Simulation summary

## gaseous Pt(CO)3(PH3), name: tricarbonyl(phosphine)platinum
ωB97M-V//ωB97X-D3(BJ) results
C 2p contribution to the orbital occupied by the extra electron in the fragmented anion: 61 %
O 2p contribution to the orbital occupied by the extra electron in the fragmented anion: 23 %
excess-electron orbital weight outside the occupied shells of the isolated atoms (dissociated anion): 13 %
RMS orbital radius r_rms of the additional electron in the fragmented negative ion: 2.5 Å

## gaseous BCl3(OMe2), name: trichloro(dimethyl ether)boron
ωB97M-V//ωB97X-D3(BJ) results
C 2p contribution to the orbital occupied by the extra electron in the fragmented anion: 99 %
RMS orbital radius r_rms of the additional electron in the fragmented negative ion: 1.2 Å

## gaseous W(CO)5(N2), name: pentacarbonyl(dinitrogen)tungsten
ωB97M-V//ωB97X-D3(BJ) results
C 2p contribution to the orbital occupied by the extra electron in the fragmented anion: 46 %
W 5d contribution to the orbital occupied by the extra electron in the fragmented anion: 20 %
O 2p contribution to the orbital occupied by the extra electron in the fragmented anion: 19 %
W 6s contribution to the orbital occupied by the extra electron in the fragmented anion: 4 %
excess-electron orbital weight outside the occupied shells of the isolated atoms (dissociated anion): 7 %
RMS orbital radius r_rms of the additional electron in the fragmented negative ion: 2.2 Å

## gaseous 4-MeOC6H4NH2, name: 4-methoxyaniline
ωB97M-V//ωB97X-D3(BJ) results
remark: the ion is at best metastable
C 2p contribution to the orbital occupied by the extra electron in the fragmented anion: 64 %
O 2p contribution to the orbital occupied by the extra electron in the fragmented anion: 33 %
RMS orbital radius r_rms of the additional electron in the fragmented negative ion: 2.1 Å

## gaseous CHF2Cl, name: chlorodifluoromethane
ωB97M-V//ωB97X-D3(BJ) results
C 2p contribution to the orbital occupied by the extra electron in the fragmented anion: 64 %
F 2p contribution to the orbital occupied by the extra electron in the fragmented anion: 19 %
C 2s contribution to the orbital occupied by the extra electron in the fragmented anion: 10 %
excess-electron orbital weight outside the occupied shells of the isolated atoms (dissociated anion): 6 %
RMS orbital radius r_rms of the additional electron in the fragmented negative ion: 1.1 Å

## gaseous PGMEA, name: 1-methoxy-2-propyl acetate
ωB97M-V//ωB97X-D3(BJ) results
remark: the ion is at best metastable
C 2p contribution to the orbital occupied by the extra electron in the fragmented anion: 86 %
H 1s contribution to the orbital occupied by the extra electron in the fragmented anion: 8 %
RMS orbital radius r_rms of the additional electron in the fragmented negative ion: 1.4 Å

## gaseous tBuBr, name: tert-butyl bromide
ωB97M-V//ωB97X-D3(BJ) results
C 2p contribution to the orbital occupied by the extra electron in the fragmented anion: 60 %
Br 4p contribution to the orbital occupied by the extra electron in the fragmented anion: 20 %
H 1s contribution to the orbital occupied by the extra electron in the fragmented anion: 19 %
RMS orbital radius r_rms of the additional electron in the fragmented negative ion: 2.2 Å

## gaseous GaMe3(SMe2), name: (dimethyl sulfide)trimethylgallium
ωB97M-V//ωB97X-D3(BJ) results
C 2p contribution to the orbital occupied by the extra electron in the fragmented anion: 97 %
RMS orbital radius r_rms of the additional electron in the fragmented negative ion: 1.2 Å

## gaseous Ru(CO)4(thf), name: tetracarbonyl(tetrahydrofuran)ruthenium
ωB97M-V//ωB97X-D3(BJ) results
C 2p contribution to the orbital occupied by the extra electron in the fragmented anion: 43 %
Ru 4d contribution to the orbital occupied by the extra electron in the fragmented anion: 19 %
O 2p contribution to the orbital occupied by the extra electron in the fragmented anion: 19 %
C 2s contribution to the orbital occupied by the extra electron in the fragmented anion: 9 %
excess-electron orbital weight outside the occupied shells of the isolated atoms (dissociated anion): 8 %
RMS orbital radius r_rms of the additional electron in the fragmented negative ion: 2.1 Å

## gaseous AlMe3(OMe2), name: (dimethyl ether)trimethylaluminium
ωB97M-V//ωB97X-D3(BJ) results
C 2p contribution to the orbital occupied by the extra electron in the fragmented anion: 56 %
O 2p contribution to the orbital occupied by the extra electron in the fragmented anion: 28 %
H 1s contribution to the orbital occupied by the extra electron in the fragmented anion: 6 %
C 2s contribution to the orbital occupied by the extra electron in the fragmented anion: 6 %
RMS orbital radius r_rms of the additional electron in the fragmented negative ion: 2.1 Å

## gaseous Ni(CO)2(OH2), name: aquadicarbonylnickel
ωB97M-V//ωB97X-D3(BJ) results
C 2p contribution to the orbital occupied by the extra electron in the fragmented anion: 61 %
O 2p contribution to the orbital occupied by the extra electron in the fragmented anion: 24 %
excess-electron orbital weight outside the occupied shells of the isolated atoms (dissociated anion): 11 %
RMS orbital radius r_rms of the additional electron in the fragmented negative ion: 2.4 Å